KBa2BiO (P4/mmm) by PBEsol, quasi-harmonic to first order -> direction-averaged linear CTE at room temperature from PBEsol 25.5 ×10⁻⁶ K⁻¹, mode-averaged Grüneisen parameter at room temperature calculated with the PBEsol functional 2.17
CaGa2SbH2 (P1) by r2SCAN meta-GGA -> V/N 19.3 Å3/atom
CsAuIBr2 (I4/mmm) by HSE06 hybrid DFT -> calculated energy band gap 0.93 eV
AgVF6 (R-3) by r2SCAN+rVV10 -> ΔH_f -2.56 eV/atom
WOBr2Cl2 (C2/m) by HSE06 hybrid DFT -> calculated energy band gap 1.90 eV
LiIrB (Fddd) by r2SCAN meta-GGA -> ΔH_f -0.50 eV/atom
zinc-blende LiF (F-43m) by r2SCAN meta-GGA -> highest piezoelectric coupling k² for thickness-longitudinal vibration 8.1 %, maximum longitudinal piezoelectric strain coefficient 8.0 pC/N, maximum longitudinal piezoelectric stress coefficient 0.59 C/m², largest thin-film transverse piezoelectric coefficient e31,f 0.51 C/m², maximum longitudinal piezoelectric voltage coefficient 184.0 mV m/N, maximum piezoelectric energy-harvesting FOM (e31,f)²/(ε_0ε_r) 7.1 GPa
LaMgSn (I4/mmm) by r2SCAN meta-GGA -> ΔH_f -0.71 eV/atom
NaYGeS4 (P21) by r2SCAN meta-GGA -> ΔH_f -1.38 eV/atom
Na6MgCH4I8 (Pmm2) by HSE06 hybrid DFT -> calculated energy band gap 3.82 eV
NaLi2GaF6 (R3) by r2SCAN meta-GGA -> static dielectric constant 8.0
LaPdP (P63/mmc) by r2SCAN, from the Fermi surface -> mean intraband plasma frequency 1.58 eV